Computed values

- bare monoclinic HfO2(-111), reaction SiCl4 → SiCl3* + Cl* (dissociative adsorption), 1.31 nm² cell: rev-vdW-DF2//r²SCAN+rVV10 (remark: not checked against measurements) ΔE<sub>ads</sub> before reaction (negative if bound) -1.46 eV, reaction energy ΔE, separated reactants → product -2.21 eV, energy of reaction from isolated reactants to product, at the best site identified -2.43 eV
- adsorbate-free α-quartz SiO<sub>2</sub>(0001) slab capped by siloxane linkages, reaction SiH(NMe2)3 → SiH(NMe2)2* + NMe2* (dissociative adsorption), 1.44 nm² supercell: r²SCAN+rVV10 (remark: charges from the smooth valence density) q<sub>Bader</sub>(reacting O) at the TS -1.62 e, q<sub>Bader</sub>(reacting N) at the TS -1.53 e